Computed values

Y3Al5O12 garnet, cerium atom occupying an aluminum lattice site, 16a site, CN = 6 (O), d_avg = 1.92 Å
functional: HSE06
dNN(Ce–O) at q = +1: 2.17 Å
displacement of Ce from the lattice site in charge state +1: 0.01 Å
dNN(Ce–O) at q = 0: 2.26 Å
displacement of Ce from the lattice site in charge state 0: 0.00 Å
dNN(Ce–O) at q = -1: 2.26 Å
displacement of Ce from the lattice site in charge state -1: 0.08 Å